Calculated properties

optB88-vdW//rev-vdW-DF2 run on AlH₃(N(CH₃)₃)(ads) on Mo(110) at a preadsorbed Al coverage of 14.3 nm⁻², supercell area of 1.12 nm² (remark: the same calculation in rev-vdW-DF2 missed its lab check on clean surfaces) finished: adsorption energy, with more negative values meaning stronger binding = -1.64 eV